{"compound": "interstitial H in a stack of monoclinic HfO2(010) between Mo(110) electrodes with 5.6 more O per nm²", "system": "4.1 Å from the electrode's outer plane at interface 1, in the monoclinic HfO2, 9.4×10¹³ per cm²", "method": "LAK", "remark": "one site in one model; the defect moves or rebonds away from this site; only its sign was checked against measurements", "change in the barrier to electrons at the gate electrode (positive when the effective work function goes up) [eV]": -0.03}
{"compound": "amorphous InGaZnO4", "system": "O atom (bonded to 1 In, 1 Ga and 2 Zn; 2.75 Å from the defect) at interstitial H (charge -1; as H on metal; nearest metals Ga at 1.6 Å, Zn at 2.0 Å, Ga at 2.8 Å, In at 3.0 Å and Ga at 3.3 Å)", "method": "HSE06 on r2SCAN geometries", "remark": "such values missed their lab check; a learned potential made the glass; usually not the lowest form at this charge; includes a lasting rearrangement of the glass", "electric quadrupole coupling constant C_Q of the O-17 nucleus [MHz]": -2.62}
{"compound": "dissociative attachment of a free electron to CFClBr2 (gas phase, products CClBr2⁻ and F)", "method": "r2SCAN-D4//ωB97X-D3(BJ)", "remark": "not checked against measurements", "thermochemical threshold at 0 K [eV]": 2.17}
{"compound": "TaCl3⁺ + NH2 + 2e⁻ channel in electron ionization of gas-phase TaCl3(NH2)", "method": "B2GP-PLYP-D3(BJ)//ωB97X-D3(BJ)", "remark": "not checked against measurements", "thermochemical threshold at 0 K [eV]": 11.61}
{"compound": "a-SiO2 surface at a coverage of 4.1 OH/nm²", "system": "band of the symmetric N-C stretch of CH3 bonded to N (mixed with the rock of CH3 bonded to N; 2 modes per cell) at the reacting site before the step O-H* + O-Hf(C5H5)(NMe2)2* → (O)2Hf(C5H5)(NMe2)* + HNMe2 (earlier: HfCp(NMe2)3 binds at O-H and loses NMe2 as HNMe2), cell area 1.5 nm²", "method": "r2SCAN+rVV10", "remark": "not checked against measurements; one small patch, and a learned potential made the glass", "surface-normal component of the infrared intensity per cell [km/mol]": 30}
{"compound": "beta-LiPb", "method": "r2SCAN + spin-orbit coupling", "remark": "not checked against measurements; the lattice has imaginary phonons at 295 K in one or more functionals", "AFS (sum of spin-up and spin-down) [Å⁻²]": 29.4, "⟨vF⟩ [×10⁵ m/s]": 12.9, "N(EF) [states/(eV atom)]": 0.339}
{"compound": "antiperovskite Ni3CdN", "system": "r2SCAN-relaxed structure", "method": "PBEsol + Boltzmann transport with a constant mean free path", "remark": "the same calculation in r2SCAN missed its lab check; the mean Hall coefficient's sign depends on the scattering that is assumed", "weak-field ordinary Hall coefficient at 295 K [×10⁻¹⁰ m³/C]": 0.587}
{"compound": "hydroxylated m-ZrO2(-111) slab carrying 4.5 bridging OH per nm²", "system": "reaction [C5H13O2Si]* + Hf(NMe2)4 → NMe2* + [C5H13O2Si]Hf(NMe2)3* (Hf(NMe2)4 = tetrakis(dimethylamido)hafnium) at a full inhibitor layer of trimethoxy(propyl)silane (bound by Si(nPr)(OMe)3 + H* → SiC5H13O2* + CH4O; 2.3 per nm²), 1.33 nm² slab cell, gas phase at 10 Pa", "method": "transition-state theory on rev-vdW-DF2//r2SCAN+rVV10", "remark": "not checked against measurements; from a constrained structure, not a true saddle; with estimated vibrations", "log10 of the rate constant from the adsorbed state in s⁻¹ at 250 °C": -33.0}
{"compound": "gaseous VO(OMe)2⁻", "system": "triplet, anion of: dimethoxooxovanadium", "method": "ωB97M-V//ωB97X-D3(BJ)", "remark": "the singlet is spin-contaminated, so the true gap may differ much", "relative electronic energy of the singlet (triplet = 0) [eV]": 0.15}
{"compound": "bare TiN(100) surface", "system": "reaction [C2H3O2]* + MoCl5 → Cl* + [C2H3O2]MoCl4* at a full inhibitor layer of acetic acid (bound by AcOH → C2H3O2* + ½ H2; 5.6 per nm²), 1.78 nm² slab cell, gas phase at 10 Pa", "method": "transition-state theory on rev-vdW-DF2//r2SCAN+rVV10", "remark": "not checked against measurements; each molecule is taken to wait as the bound ion; from a constrained structure, not a true saddle; its electronic state is in doubt; the adsorbed precursor is ionized, so this holds only at about one per cell; the product can fall back, so it assumes a further step that takes 1 s; with estimated vibrations", "log10 of the site-normalized net reaction rate in s⁻¹ at 250 °C, with competing channels neglected": -7.0, "log10 of the site-normalized net reaction rate in s⁻¹ at 400 °C, with competing channels neglected": -8.6, "log10 of the site-normalized net reaction rate in s⁻¹ at 550 °C, with competing channels neglected": -9.7}
{"compound": "cyclo[C(CH2)CHCHCHCH](ads) on Pt(111)", "method": "r2SCAN+rVV10//rev-vdW-DF2", "remark": "the same calculation in rev-vdW-DF2 missed its lab check on binding energies", "ΔG_ads (harmonic approximation, 200 °C, 10 Pa) [eV]": -2.51, "ΔG_ads (harmonic approximation, 300 °C, 10 Pa) [eV]": -2.21, "ΔG_ads (harmonic approximation, 400 °C, 10 Pa) [eV]": -1.91}
{"compound": "gaseous ZnCl2(PH3)", "system": "name: dichloro(phosphine)zinc", "method": "binary-encounter-Bethe (BEB) theory on Hartree-Fock orbitals with an ωB97M-V threshold", "remark": "not checked against measurements", "total electron-impact ionization cross section at 100 eV [Å²]": 12.9, "total electron-impact ionization cross section at 200 eV [Å²]": 10.2, "total electron-impact ionization cross section at 500 eV [Å²]": 6.14, "total electron-impact ionization cross section at 1000 eV [Å²]": 3.79}